DFT results

Crystal, Space group, Theory, Result
YAu6Zn6, "Immm, orthorhombic", DFT (r2SCAN), number of electrons in occupied 4d states per Y atom 2.4; occupied Y 4d band center relative to the Fermi level -3.18 eV; number of electrons in occupied 5d states per Au atom 9.7; occupied Au 5d band center relative to the Fermi level -4.92 eV; number of electrons in occupied 3d states per Zn atom 10; occupied Zn 3d band center relative to the Fermi level -7.85 eV
CrMnFe2N, "P4/mmm, tetragonal", DFT (r2SCAN), number of electrons in occupied 2p states per N atom 4.3; occupied N 2p band center relative to the Fermi level -6.45 eV
C16H19OP, "P2_1, monoclinic", r2SCAN+rVV10, number of electrons in occupied 2p states per O atom 5.0; centroid of the occupied O 2p PDOS (E_VBM = 0) -1.40 eV
CsLiRe2O8, P-3m1, DFT (r2SCAN), number of electrons in occupied 5p states per Cs atom 6.0; centroid of the occupied Cs 5p PDOS (E_VBM = 0) -5.26 eV; number of electrons in occupied 5d states per Re atom 3.9; centroid of the occupied Re 5d PDOS (E_VBM = 0) -3.93 eV; number of electrons in occupied 2p states per O atom 4.7; centroid of the occupied O 2p PDOS (E_VBM = 0) -1.79 eV
ScZrIr6, "P4/mmm, tetragonal", DFT (r2SCAN), number of electrons in occupied 3d states per Sc atom 2.0; occupied Sc 3d band center relative to the Fermi level -2.73 eV; number of electrons in occupied 4d states per Zr atom 3.1; occupied Zr 4d band center relative to the Fermi level -3.27 eV; number of electrons in occupied 5d states per Ir atom 7.9; occupied Ir 5d band center relative to the Fermi level -2.96 eV
C7H13IO5, "C2, monoclinic", r2SCAN+rVV10, number of electrons in occupied 2p states per C atom 2.7; centroid of the occupied C 2p PDOS (E_VBM = 0) -5.17 eV; number of electrons in occupied 1s states per H atom 0.6; centroid of the occupied H 1s PDOS (E_VBM = 0) -5.77 eV; number of electrons in occupied 2p states per O atom 4.7; centroid of the occupied O 2p PDOS (E_VBM = 0) -3.95 eV
LaZr9O20, "P1, triclinic", DFT (r2SCAN), number of electrons in occupied 5d states per La atom 1.2; centroid of the occupied La 5d PDOS (E_VBM = 0) -2.78 eV; number of electrons in occupied 4f states per La atom 0.2; centroid of the occupied La 4f PDOS (E_VBM = 0) -1.54 eV; number of electrons in occupied 4d states per Zr atom 1.7; centroid of the occupied Zr 4d PDOS (E_VBM = 0) -3.18 eV
NaC10NF14, P-1, r2SCAN+rVV10, number of electrons in occupied 2p states per C atom 2.0; centroid of the occupied C 2p PDOS (E_VBM = 0) -6.92 eV; number of electrons in occupied 2p states per N atom 4.0; centroid of the occupied N 2p PDOS (E_VBM = 0) -2.38 eV; number of electrons in occupied 2p states per F atom 5.1; centroid of the occupied F 2p PDOS (E_VBM = 0) -6.59 eV
Rb3Ni2Cl8, "C2, monoclinic", r2SCAN+U+rVV10, number of electrons in occupied 4p states per Rb atom 6.0; occupied Rb 4p band center relative to the Fermi level -9.05 eV; number of electrons in occupied 3d states per Ni atom 8.1; occupied Ni 3d band center relative to the Fermi level -3.96 eV; number of electrons in occupied 3p states per Cl atom 5.6; occupied Cl 3p band center relative to the Fermi level -1.83 eV
LiV3OF11, "P2_1, monoclinic", r2SCAN+U+rVV10, number of electrons in occupied 3d states per V atom 2.7; centroid of the occupied V 3d PDOS (E_VBM = 0) -4.46 eV; number of electrons in occupied 2p states per O atom 4.7; centroid of the occupied O 2p PDOS (E_VBM = 0) -3.93 eV; number of electrons in occupied 2p states per F atom 5.5; centroid of the occupied F 2p PDOS (E_VBM = 0) -4.77 eV
TbTe, Fm-3m, r2SCAN+rVV10, number of electrons in occupied 5d states per Tb atom 2.3; number of electrons in occupied 5s states per Te atom 1.6; occupied Te 5s band center relative to the Fermi level -12.99 eV; number of electrons in occupied 5p states per Te atom 4.4; occupied Te 5p band center relative to the Fermi level -4.69 eV
ZrMnAs, "P-62m, hexagonal", DFT (r2SCAN), number of electrons in occupied 4d states per Zr atom 3.3; occupied Zr 4d band center relative to the Fermi level -2.60 eV; number of electrons in occupied 3d states per Mn atom 5.7; occupied Mn 3d band center relative to the Fermi level -2.69 eV; number of electrons in occupied 4s states per As atom 1.5; occupied As 4s band center relative to the Fermi level -12.45 eV
InAsSe3, "C2/m, monoclinic", r2SCAN+rVV10, number of electrons in occupied 4p states per Se atom 4.4; centroid of the occupied Se 4p PDOS (E_VBM = 0) -2.58 eV
Y3Cu2Sn4, "C2/m, monoclinic", DFT (r2SCAN), number of electrons in occupied 5p states per Sn atom 3.1; occupied Sn 5p band center relative to the Fermi level -2.86 eV
Sc5IrGa2, I4/mcm, DFT (r2SCAN), number of electrons in occupied 4p states per Ga atom 2.8; occupied Ga 4p band center relative to the Fermi level -2.01 eV
YAu6Ga, "C2/m, monoclinic", DFT (r2SCAN), number of electrons in occupied 4p states per Ga atom 2.5; occupied Ga 4p band center relative to the Fermi level -4.12 eV
Cu4Zn3Ga2, R-3m, DFT (r2SCAN), number of electrons in occupied 3d states per Cu atom 9.8; occupied Cu 3d band center relative to the Fermi level -3.65 eV; number of electrons in occupied 3d states per Zn atom 10; occupied Zn 3d band center relative to the Fermi level -7.78 eV; number of electrons in occupied 4s states per Ga atom 1.3; occupied Ga 4s band center relative to the Fermi level -6.78 eV
Sc4Co3Cu, P4/mmm, DFT (r2SCAN), number of electrons in occupied 3d states per Sc atom 2.0; occupied Sc 3d band center relative to the Fermi level -1.81 eV; number of electrons in occupied 3d states per Co atom 7.9; occupied Co 3d band center relative to the Fermi level -1.81 eV; number of electrons in occupied 3d states per Cu atom 9.7; occupied Cu 3d band center relative to the Fermi level -3.43 eV
Li2Ag2Au2InAl, "P-4m2, tetragonal", DFT (r2SCAN), number of electrons in occupied 5p states per In atom 2.7; occupied In 5p band center relative to the Fermi level -2.99 eV; number of electrons in occupied 3p states per Al atom 2.7; occupied Al 3p band center relative to the Fermi level -3.51 eV
Pb2Fe(CN)6, "P-3, trigonal", r2SCAN+rVV10, number of electrons in occupied 2p states per C atom 2.4; centroid of the occupied C 2p PDOS (E_VBM = 0) -3.88 eV; number of electrons in occupied 2p states per N atom 3.7; centroid of the occupied N 2p PDOS (E_VBM = 0) -3.55 eV
6H-perovskite Ba3LuRu2O9, -, DFT (r2SCAN), number of electrons in occupied 5p states per Ba atom 5.9; centroid of the occupied Ba 5p PDOS (E_VBM = 0) -12.05 eV; number of electrons in occupied 5d states per Lu atom 1.3; centroid of the occupied Lu 5d PDOS (E_VBM = 0) -3.89 eV; number of electrons in occupied 4f states per Lu atom 14; centroid of the occupied Lu 4f PDOS (E_VBM = 0) -2.90 eV
LaBr2F, "P6_3/mmc, hexagonal", r2SCAN+rVV10, number of electrons in occupied 5d states per La atom 1.2; centroid of the occupied La 5d PDOS (E_VBM = 0) -2.51 eV; number of electrons in occupied 4f states per La atom 0.2; centroid of the occupied La 4f PDOS (E_VBM = 0) -2.00 eV; number of electrons in occupied 4p states per Br atom 5.3; centroid of the occupied Br 4p PDOS (E_VBM = 0) -1.12 eV
HfCo2B2, "I4/mmm, tetragonal", DFT (r2SCAN), number of electrons in occupied 5d states per Hf atom 2.9; occupied Hf 5d band center relative to the Fermi level -3.55 eV; number of electrons in occupied 3d states per Co atom 7.8; occupied Co 3d band center relative to the Fermi level -2.29 eV; number of electrons in occupied 2p states per B atom 2.7; occupied B 2p band center relative to the Fermi level -4.02 eV
K3Ce2NpSe6, C2/m, r2SCAN+rVV10, number of electrons in occupied 5f states per Np atom 4.2; centroid of the occupied Np 5f PDOS (E_VBM = 0) -0.78 eV; number of electrons in occupied 4p states per Se atom 4.8; centroid of the occupied Se 4p PDOS (E_VBM = 0) -2.76 eV